Simulation summary

| Crystal | Space group | Case | Method | Result | expt. |
|---|---|---|---|---|---|
| BrCa$_2$H$_3$ | P$\bar{3}$m1 | - | r²SCAN+rVV10 | m$_h$* along the heaviest direction 1.96 m0; energy separation to the next band at the valence band maximum 3.00 eV; minimum energy separation to the next conduction band for states near the CBM 0.42 eV; minimum splitting between the top two valence bands near the VBM 3.00 eV; max(⟨m$_e$*⟩, ⟨m$_h$*⟩) 0.69 m0; heavier-to-lighter carrier mean effective mass ratio 2.43 | - |
| AlBGeO$_4$ | Pnma | compare: mixture | LDA | V$_0$ (LDA) 10.60 Å³ per atom; E$_f$ (LDA) -2.615 eV atom⁻¹ | - |
| LiAu2Zn | Fm-3m | - | r2SCAN | flat-surface absorptance averaged over the solar spectrum 15 %; Q$_{LSP}$ (−ε′/ε″) at 633 nm 2.49; R(633 nm) 85 %; T$_{vis}$ (daylight, 10 nm thick film) 34 % | - |
| OPb$_2$Se | P2$_1$/m | - | r²SCAN+rVV10 | average volume per atom 24.3 Å³ per atom | - |
| GaReRuTi | F$\bar{4}$3m | - | r2SCAN | heat of formation -0.31 eV atom⁻¹ | - |
| Sc2WAlC2 | P63/mmc | - | r2SCAN | flat-surface absorptance averaged over the solar spectrum 44 %; Q$_{LSP}$ (−ε′/ε″) at 633 nm 0.00; R(633 nm) 49 %; 633 nm reflectivity contrast between light polarizations 3 points; middle principal plasma frequency normalised by the highest 1 | - |
| As$_3$H$_7$O$_{18}$SiTa$_2$ | P1 | start: r²SCAN | GW (G0W0@r²SCAN) | computed band gap 6.65 eV | - |
| LaLuPbS$_4$ | Pnma | - | r2SCAN | average volume per atom 24.8 Å³ per atom | - |
| TiS | P63/mmc | - | r2SCAN | heat of formation -1.59 eV atom⁻¹ | formation enthalpy = -65 kcal/mol (298 K) |
| Cl$_2$KTl | Fm$\bar{3}$m | - | r²SCAN+rVV10 | computed band gap 4.17 eV | - |
| germanium difluoride | P$\bar{3}$m1 | - | rev-vdW-DF2 | heat of formation -1.92 eV atom⁻¹ | GeF2 (P212121): formation enthalpy = -157.35 kcal/mol (298 K) |
| In$_7$Sr | P4/mmm | - | r2SCAN | total magnetic moment per atom 0.00 μ_B/atom | - |
| ThSiI | P-3m1 | - | PBEsol | λ × mean-squared phonon energy 158 meV²; Allen–Dynes logarithmic average frequency 16.2 meV | - |
| orthorhombic sodium fluoroborate | - | - | r2SCAN | ion-clamped dielectric constant 1.77 | - |
| PRhTi | Pnma | - | r2SCAN | average volume per atom 13.7 Å³ per atom | - |
| IPZn$_2$ | R$\bar{3}$m | - | r²SCAN+rVV10 | average volume per atom 23.7 Å³ per atom | - |